DFT results

Crystal & Space group & Case & Theory & Remark & Principal ¹¹⁵In hyperfine value (smallest in size) [MHz] & Principal ¹¹⁵In hyperfine value (middle in size) [MHz] & Principal ¹¹⁵In hyperfine value (largest in size) [MHz] \\
\hline
c-In$_2$O$_3$ & - & Sn-for-In substitution next to an In vacancy, charge -1, spin 1/2, on the In site with 6 O at a mean 2.18 Å and the In site with 6 O at a mean 2.19 Å, about C1 symmetry, nucleus: In with 6 O at 2.16 to 2.20 Å, 2.2 Å from the atom with the most spin & HSE06 & this charge is never the stable one; the isotropic part lacks core polarization & -158 & -160 & -161 \\
monoclinic ZnGaInO$_4$ & P2/m, no. 10 & Ir-for-Ga substitution, Ga and Zn ordered in rows, charge +3, spin 1/2, about Cs symmetry, nucleus: In with 6 O at 2.12 to 2.31 Å, 3.71 Å from the atom with the most spin, mean of 2 alike & HSE06 & the isotropic part lacks core polarization & -37.2 & -44.1 & -44.5 \\